Calculated properties

At the PBE0-D3(BJ)//ωB97X-D3(BJ) level, the gas-phase reaction Al(CH3CH(CH3)O)(CH3)2 + cyclo[OSiH2OSiH2OSiH2] → Al(OSiH2OSiH2OSiH2CH3)(CH3CH(CH3)O)(CH3) (second reactant: a molecular model of a siloxane ring of three Si; surface modeled: silica) (remark: not checked against measurements; the new group bends back onto the metal, which a surface may not allow) shows a reaction enthalpy at 298 K of -132.2 kJ/mol.
According to ωB97M-V//PBE0-D3(BJ), the gas-phase reaction Ru(allyl)2(CO)2 + H2 → Ru(allyl)H(CO)2 + propene (remark: not checked against measurements) has a reaction enthalpy at 298 K of 24.8 kJ/mol, a Gibbs energy of reaction at 298 K and 1 bar of 1 kJ/mol, a Gibbs energy of reaction at 500 K and 1 bar of -15 kJ/mol and a Gibbs energy of reaction at 700 K and 1 bar of -29 kJ/mol.
At the r2SCAN-D4//ωB97X-D3(BJ) level, the metathesis reaction NbBr₅ + AlCl₃ → NbBr₄Cl + AlBrCl₂ in the gas phase (remark: not checked against measurements) shows a reaction enthalpy at 298 K of 0.9 kJ/mol.
At the ωB97M-V//PBE0-D3(BJ) level, the gas-phase reaction Mo((CH3)3CN)2Cl2 → Mo((CH3)3CN)(NH)Cl2 + CH3C(CH2)CH3 (remark: not checked against measurements) shows a reaction enthalpy at 298 K of 100.6 kJ/mol.
According to ωB97M-V//ωB97X-D3(BJ), SiH₂Cl₂ + CH₃ → SiH₂Cl + CH₃Cl (abstraction, gas phase) has a reaction enthalpy at 298 K of 113.6 kJ/mol, a Gibbs energy of reaction at 100 °C and 1 bar of 108.4 kJ/mol, a Gibbs energy of reaction at 200 °C and 1 bar of 107.4 kJ/mol, a Gibbs energy of reaction at 300 °C and 1 bar of 106.7 kJ/mol and a Gibbs energy of reaction at 400 °C and 1 bar of 106.1 kJ/mol.
At the ωB97M(2)//PBE0-D3(BJ) level, the gas-phase reaction Si(OMe)3(O2CH) → SiH(OMe)3 + CO2 (remark: not checked against measurements) shows a reaction enthalpy at 298 K of 79.0 kJ/mol.
According to ωB97M(2)//PBE0-D3(BJ), the gas-phase reaction Ga(NEtMe)3 + H2O → Ga(NEtMe)2(OH) + HNEtMe (remark: not checked against measurements) has a reaction enthalpy at 298 K of -28.8 kJ/mol.
According to CCSD(T)//ωB97X-D3(BJ), the gas-phase ligand exchange Rh(CH2CHCH2)(CO)2 + AlCl3 → RhCl(CO)2 + Al(CH2CHCH2)Cl2 (remark: not checked against measurements) has a reaction enthalpy at 298 K of 179.0 kJ/mol.
According to PBE0-D3(BJ), the gas-phase reaction MoCpMe(CO)3 + SiH4 → MoCpH(CO)3 + SiH3Me (remark: not checked against measurements) has a reaction enthalpy at 298 K of -81.9 kJ/mol and a reaction entropy at 298 K and 1 bar of 29 J/(mol K).
According to ωB97M-V//PBE0-D3(BJ), the gas-phase reaction SiI(CH3)3 → Si(CH2)(CH3)2 + HI (remark: not checked against measurements) has a reaction enthalpy at 298 K of 310.1 kJ/mol.
According to CCSD(T)//PBE0-D3(BJ), the gas-phase reaction SnMe3(OMe) → SnHMe3 + HCHO (remark: not checked against measurements) has a reaction enthalpy at 298 K of 115.3 kJ/mol.
According to ωB97M-V//ωB97X-D3(BJ), the formation of Ru(CH₂CHCHCH₂)(SiH₂Cl)Cl(CO)₂ from Ru(CH₂CHCHCH₂)(CO)₂ and SiH₂Cl₂ by gas-phase oxidative addition (remark: this method missed its lab check on transition metals' reaction enthalpies) has a reaction enthalpy at 298 K of -60.1 kJ/mol, a Gibbs energy of reaction at 100 °C and 1 bar of 9.3 kJ/mol, a Gibbs energy of reaction at 200 °C and 1 bar of 28.2 kJ/mol, a Gibbs energy of reaction at 300 °C and 1 bar of 46.9 kJ/mol and a Gibbs energy of reaction at 400 °C and 1 bar of 65.6 kJ/mol.